Computed values

The reaction [C2H5S]* + Ru(tmm)(CO)3 → [C2H5S]Ru(tmm)(CO)2* + CO (Ru(tmm)(CO)3 = tricarbonyl(trimethylenemethane)ruthenium) at a full inhibitor layer of diethyl disulfide (bound by Et2S2 → 2 C2H5S*; 2.8 per nm²) on bare TiN(100) surface (1.78 nm² surface unit cell, gas-phase pressure of 10 Pa) was studied in transition-state theory on rev-vdW-DF2//r2SCAN+rVV10 (remark: not checked against measurements; a higher saddle may lie on the way; from a constrained structure, not a true saddle; with estimated vibrations), where its log10 of the reaction probability per collision (250 °C) equals -28.8. The reaction Mo(C6H6)(C6H6·H)* + H2 → Mo(C6H6·H)(H2)* + C6H6 (with the co-reactant's H-H bond parted) on β-Si3N4(0001) with 6.0 OH and 6.0 NH per nm², carrying the product of O-H* + Mo(C6H6)2 → O-Mo(C6H6)(C6H6·H)* (1.50 nm² surface unit cell, gas-phase pressure of 10 Pa) was studied in transition-state theory on r2SCAN+rVV10 (remark: not checked against measurements; a lower path may exist; a structure isn't fully relaxed; its electronic state is in doubt; the saddle may be that of another motion; the slab has a lower form), where its log10 of the net rate per site in s⁻¹, ignoring competing reactions (150 °C) equals -6.0, its log10 of the net rate per site in s⁻¹, ignoring competing reactions (250 °C) equals -4.0, its log10 of the net rate per site in s⁻¹, ignoring competing reactions (350 °C) equals -2.7 and its log10 of the net rate per site in s⁻¹, ignoring competing reactions (450 °C) equals -1.7. Within r2SCAN+rVV10, bis(1-dimethylamino-2-propoxo)nickel adsorbed on bare Ru(0001) (1.57 nm² cell) (remark: the adsorbed molecule has a nearly broken bond) is found to have a shortest distance from the molecule's Ni to the surface's Ru of 2.52 Å, a shortest distance from the molecule's O to the surface's Ru of 2.15 Å, a shortest distance from the molecule's N to the surface's Ru of 2.33 Å, an elongation of the molecule's most stretched Ni-N bond on adsorption of 115 % and a net Bader charge of the adsorbed molecule of -0.36 e. The reaction [C4H9S]* + ZnEt2 → Et* + [C4H9S]ZnEt* (ZnEt2 = diethylzinc) at a full inhibitor layer of butanethiol (bound by BuSH → C4H9S* + ½ H2; 5.9 per nm²), less one molecule per cell, on bare Mo(110) (1.54 nm² cell) was studied in r2SCAN+rVV10 (remark: not checked against measurements), where its reaction energy (from the separated reactants to the adsorbed products) equals -0.46 eV. (cyclopentadienyl)tris(dimethylamido)hafnium adsorbed on a full inhibitor layer of octylphosphonic acid (bound by OctPO3H2 + OH* → PC8H17O3* + H* + H2O; 5.0 per nm²), less one molecule per cell, on a-HfO$_{2}$ slab with 6.7 surface OH per nm² (1.19 nm² periodic slab model) was studied in rev-vdW-DF2//r2SCAN+rVV10 (remark: not checked against measurements; one patch of a glass that a learned potential made; the reference layer relaxed to a lower form), where its molecular adsorption energy (negative if bound) equals -0.72 eV. Within transition-state theory on r2SCAN+rVV10, the reaction CoCp(CO)2 → Co(C5H5)(CO)* + CO* (CoCp(CO)2 = dicarbonyl(cyclopentadienyl)cobalt) on clean (111) surface of copper (0.88 nm² surface unit cell, gas-phase pressure of 10 Pa) (remark: this method missed its lab check on sticking probabilities; a structure isn't fully relaxed) is found to have a Arrhenius activation energy of the reaction from the adsorbed state (250 °C) of 0.26 eV, a log10 of the prefactor of the reaction from the adsorbed state in s⁻¹ (250 °C) of 13.1, a log10 of the rate constant of the reaction from the adsorbed state in s⁻¹ (250 °C) of 10.6, a log10 of the reverse rate constant in s⁻¹ (250 °C) of 8.1 and a log10 of the forward rate per site in s⁻¹, ignoring the reverse reaction (250 °C) of 4.2. The reaction [C6H5N]H* + Mo(NtBu)2(NMe2)2 → [C6H5N]Mo(NtBu)2(NMe2)* + HNMe2 (Mo(NtBu)2(NMe2)2 = bis(tert-butylimido)bis(dimethylamido)molybdenum) at a full inhibitor layer of aniline (bound by aniline → C6H6N* + ½ H2; 2.7 per nm²), less one molecule per cell, on clean (110) surface of tungsten (1.48 nm² surface unit cell, gas-phase pressure of 10 Pa) was studied in transition-state theory on optB88-vdW//r2SCAN+rVV10 (remark: not checked against measurements; with estimated vibrations), where its log10 of the net rate per site in s⁻¹, ignoring competing reactions (150 °C) equals 0.8, its log10 of the net rate per site in s⁻¹, ignoring competing reactions (250 °C) equals -0.6 and its log10 of the net rate per site in s⁻¹, ignoring competing reactions (350 °C) equals -1.5. Within transition-state theory on r2SCAN+rVV10, the reaction C6H9* + H2 → hexyne + H* at a full inhibitor layer of 3-hexyne (bound by hexyne → C6H9* + ½ H2; 3.4 per nm²) on bare Co(0001) (1.47 nm² cell, gas at 10 Pa) (remark: this method missed its lab check on layers' densities and losses; a higher saddle may lie on the way; a lower path may exist; the loss may only thin the layer) is found to have a log10 of the net rate per site in s⁻¹, ignoring competing reactions (150 °C) of -2.7, a log10 of the net rate per site in s⁻¹, ignoring competing reactions (250 °C) of -0.4, a log10 of the net rate per site in s⁻¹, ignoring competing reactions (350 °C) of 1.1 and a log10 of the net rate per site in s⁻¹, ignoring competing reactions (450 °C) of 2.2. The reaction Ru(tmm)(CO)3 → Ru(tmm)(CO)2* + CO (Ru(tmm)(CO)3 = tricarbonyl(trimethylenemethane)ruthenium) at a full inhibitor layer of octylphosphonic acid (bound by OctPO3H2 + OH* → PC8H18O3* + H2O; 4.1 per nm²) on a-SiO$_{2}$ slab with 4.1 surface OH per nm² (1.45 nm² surface unit cell, gas-phase pressure of 10 Pa) was studied in transition-state theory on rev-vdW-DF2//r2SCAN+rVV10 (remark: not checked against measurements; from a constrained structure, not a true saddle; one patch of a glass that a learned potential made; the slab has a lower form; with estimated vibrations), where its log10 of the rate constant of the reaction from the adsorbed state in s⁻¹ (250 °C) equals -51.2. Within transition-state theory on ωB97M-V//r2SCAN+rVV10, MoO2Cl2 adsorbed on a full inhibitor layer of butylsilane (bound by SiH3(nBu) + H* → SiC4H11* + H2; 2.7 per nm²) on a-Al$_{2}$O$_{3}$ slab with 7.2 surface OH per nm² (1.11 nm² surface unit cell, gas-phase pressure of 10 Pa) (remark: not checked against measurements; one patch of a glass that a learned potential made; the slab has a lower form; with estimated vibrations) is found to have a log10 of the equilibrium fractional coverage by the intact molecule, ignoring reactions (400 °C) of -7.8. The reaction Ru(C6H6)(chd·H)* + H2 → Ru(chd·H)(H2)* + C6H6 (with the co-reactant's H-H bond parted) on amorphous WO3 with 4.1 OH per nm² (a model of tungsten's native oxide), carrying the product of O-H* + Ru(C6H6)(chd) → O-Ru(C6H6)(chd·H)* (1.46 nm² surface unit cell, gas-phase pressure of 10 Pa) was studied in transition-state theory on HSE06-D3(BJ)//r2SCAN+rVV10 (remark: not checked against measurements; a higher saddle may lie on the way; a lower path may exist; an unconfirmed saddle; one patch of a glass that a learned potential made; with estimated vibrations), where its log10 of the net rate per site in s⁻¹, ignoring competing reactions (150 °C) equals -1.9, its log10 of the net rate per site in s⁻¹, ignoring competing reactions (250 °C) equals -0.7, its log10 of the net rate per site in s⁻¹, ignoring competing reactions (350 °C) equals 0.1 and its log10 of the net rate per site in s⁻¹, ignoring competing reactions (450 °C) equals 0.8. Within transition-state theory on r2SCAN+rVV10, the reaction O-H* + Ru(EtCp)2 → O-Ru(EtCp)* + EtCpH (Ru(EtCp)2 = bis(ethylcyclopentadienyl)ruthenium) at a full inhibitor layer of (dimethylamino)trimethylsilane (bound by SiMe3(NMe2) + H* → SiC3H9* + C2H7N; 2.7 per nm²), less one molecule per cell, on amorphous MoO3 with 4.1 OH per nm² (a model of molybdenum's native oxide) (1.46 nm² cell, gas at 10 Pa) (remark: not checked against measurements; a lower path may exist; from a constrained structure, not a true saddle; one patch of a glass that a learned potential made; with estimated vibrations) is found to have a log10 of the net rate per site in s⁻¹, ignoring competing reactions (150 °C) of -17.3, a log10 of the net rate per site in s⁻¹, ignoring competing reactions (250 °C) of -14.2 and a log10 of the net rate per site in s⁻¹, ignoring competing reactions (350 °C) of -12.1.